Simulation summary

crystal  system  functional  remark  log10 of the ratio of the uptake rate on Cu(111) to that on SiOCH at 150 °C
bare Cu(111) vs. methylated a-SiO2 as a SiOCH model (2.8 nm⁻² Si-CH3, 1.4 nm⁻² OH)  initial uptake of tricarbonyl(2,3-dimethylbutadiene)ruthenium after the inhibitor butanethiol (100 Pa; a layer with a one-molecule gap in each cell wherever it stays), precursor at 10 Pa  transition-state theory on optB88-vdW//r²SCAN+rVV10 (no better than guessing on published processes)  r2SCAN+rVV10 missed its lab check on sticking probabilities; first steps on ideal surfaces, not a film's selectivity; one patch of a glass that a learned potential made; the slab may have a lower form; this approach missed its lab check on selectivity; uptake on Cu(111) is rough; uptake on SiOCH may be too low  -22.1